Simulation summary

the reaction Mo(CH2CHCH2)Cp(CO)2* → MoCp(CO)2* + CH2CHCH2* on Mo(110) precovered with 1.1 (Cp) per nm² (1.75 nm² cell) was studied in RPBE//rev-vdW-DF2 (remark: the saddle has no imaginary mode on a rigid slab), where its E_TS − E(gas-phase reactant) equals -2.13 eV.